Calculated properties

gas-phase ion-pair formation e⁻ + SnF4(NMe3) → SnF3(NMe3)⁺ + F⁻ + e⁻ / r²SCAN-D4//ωB97X-D3(BJ) (remark: not checked against measurements) / thermochemical reaction threshold ΔE(0 K): 8.76 eV
the reaction tmm* → CH2C(CH)CH2* + H* on Si-terminated tetragonal WSi2(112), tmm: trimethylenemethane / harmonic transition-state theory on optB88-vdW//rev-vdW-DF2 (remark: the same calculation in rev-vdW-DF2 missed its lab check on barriers) / log10(k<sub>f</sub>/s⁻¹) at 200 °C: -0.2 / log10(k<sub>f</sub>/s⁻¹) at 300 °C: 2.1 / log10(k<sub>f</sub>/s⁻¹) at 400 °C: 3.7 / 300 °C reverse rate constant per site at unit coverages, log10(k/s⁻¹): 3.4
amorphous Si3N4 with 4.3 NH2 and 4.3 NH per nm², reaction N-H* + HfCp2Me2 → N-Hf(C5H5)2Me* + CH4 (HfCp2Me2 = bis(cyclopentadienyl)dimethylhafnium) at a full inhibitor layer of butanal (bound by butanal → C4H8O*; 0.9 per nm²), 1.16 nm² cell / r²SCAN+rVV10 (remark: one patch of a glass that a learned potential made; the slab has a lower form) / length of the reacting H–C bond in the transition-state structure: 1.41 angstrom / length of the reacting Hf–N bond in the transition-state structure: 2.34 angstrom / length of the reacting N–H bond in the transition-state structure: 1.27 angstrom / length of the reacting Hf–C bond in the transition-state structure: 2.66 angstrom
gaseous Rh(allyl), name: (allyl)rhodium / CCSD(T)//ωB97X-D3(BJ) (remark: not checked against measurements; more diffuse functions might bind the anion more) / AEA: 0.32 eV / negative-ion vertical detachment energy: 0.29 eV
hexagonal La<sub>2</sub>O<sub>3</sub> (P-3m1), La monovacancy, charge -2, spin 1/2, about Cs symmetry, nucleus: La with 7 O at 2.29 to 2.93 Å, 4.86 Å from the atom with the most spin / PBEsol on HSE06 geometries (remark: this charge is never the stable one; the state is in doubt) / site spin magnetisation (Voronoi-cell integration): 0.015 electrons
monoclinic HfO2 (P21/c), C on O's site, charge +3, at a 3-fold site of O, C1 symmetry / RPBE at r²SCAN's lattice / mean separation of the defect's carbon atom from 2 neighbouring oxygen atoms: 1.406 angstrom
methylated amorphous SiO2 (a model of SiOCH), with 2.8 Si-CH3 and 1.4 OH per nm², reaction triazole → C2H2N3* + H* (by N-H scission, opening one of the surface's Si-O bonds; triazole = 1,2,4-triazole), 1.45 nm² cell / r²SCAN+rVV10 (remark: one patch of a glass that a learned potential made; the slab may have a lower form) / H–O bond length of the newly formed bond in the product: 1.01 angstrom / N–Si bond length of the newly formed bond in the product: 1.81 angstrom
InGaZnO<sub>4</sub> in the amorphous state, O atom (of a hydroxyl; neighbours Zn at 2.05 Å (which has 4 O), Zn at 2.09 Å (5 O), In at 2.28 Å (6 O); H at 0.971 Å; 0.97 Å from the defect) at interstitial H (charge +1; as a hydroxyl; nearest metals Zn at 2.3 Å, Zn at 2.3 Å, Zn at 2.5 Å, In at 2.6 Å and Ga at 2.9 Å) / HSE06 on r²SCAN geometries (remark: such values missed their lab check; a learned potential made the glass) / ¹⁷O quadrupole coupling constant (C_Q): -5.65 MHz / asymmetry parameter η of the electric field gradient tensor: 0.22
surface monovacancy on (211)-oriented bcc Mo, larger periodic cell containing 165 sites, ideal bulk-truncated surface / PBEsol (remark: not checked against measurements) / E^f with respect to bulk: 0.80 eV
Si(100)-(2×1), with one Cl on each dimer atom, F atom (in CF2; bonded to C; one of 2 alike) of reacted CF2 (inserted into a surface Si-Si bond), coverage 0.85 per nm² / r²SCAN ΔSCF on r²SCAN+rVV10 geometries (remark: not checked against measurements; other products may be lower) / ΔBE(F 1s) vs. F bonded to C in CF<sub>2</sub>(g): -4.05 eV / F 1s XPS shift due to initial-state effects, relative to C-bound F in CF<sub>2</sub> vapor: -1.18 eV / screening contribution to the F 1s binding energy shift with respect to F bound to C in gaseous CF<sub>2</sub>: -2.87 eV
an O vacancy near the interface of amorphous Al2O3 on amorphous InGaZn4O7, 0.7 Å into the amorphous Al2O3 from interface 1, total charge +2, reaction: H in the O vacancy + H on a nearby anion → the vacancy + H2 / HISS + transition-state theory with a kT/h prefactor (remark: one path at one site in one model; the H2 is bound to the site; not checked against measurements) / log10 k_−1 (k_−1 in s⁻¹, reverse step, ZPE-corrected) at 125 °C: 2.8 / log10 k_−1 (k_−1 in s⁻¹, reverse step, ZPE-corrected) at 400 °C: 7.1
surface reaction TaBr<sub>5</sub>* + AlI<sub>3</sub>* ⟶ AlBrI<sub>3</sub>* + TaBr<sub>4</sub>* on the Al-terminated Al<sub>3</sub>Ta(110) slab / harmonic transition-state theory on RPBE//rev-vdW-DF2 (remark: a bond is so stretched that an adsorbate may be little more than its pieces; further bonds break past the saddle) / 300 °C reverse rate constant per site at unit coverages, log10(k/s⁻¹): -0.7
gas-phase electron-impact dissociative ionization e + CH<sub>3</sub>OO → O<sub>2</sub>⁺ + CH<sub>3</sub> + 2e, parent molecule: methylperoxyl radical / r²SCAN-D4//ωB97X-D3(BJ) (remark: not checked against measurements) / thermochemical reaction threshold ΔE(0 K): 13.52 eV
wurtzite Al0.75Sc0.25N with Mg on 8.33% of the cation sites and Zr on 8.33% of the cation sites, stress-free, one quasi-random Al28Sc12Zr4Mg4N48 cell, single domain / r²SCAN+rVV10 / clamped-ion piezoelectric coefficient e33: -0.48 C/m² / piezoelectric tensor component e33, internal-displacement contribution: 3.24 C/m² / clamped-ion elastic constant C33: 351 GPa
gas-phase dissociation SnCl2(NMe2)2⁺ → SnCl2(NMe2)⁺ + NMe2 / ωB97M-V//ωB97X-D3(BJ) (remark: not checked against measurements) / ΔE of dissociation at 0 K: 2.31 eV
gas-phase dissociative electron attachment e⁻ + Ge(OMe)3 → Ge(OMe)2⁻ + OCH3 / PBE0-D3(BJ)//ωB97X-D3(BJ) (remark: not checked against measurements) / thermochemical reaction threshold ΔE(0 K): 1.13 eV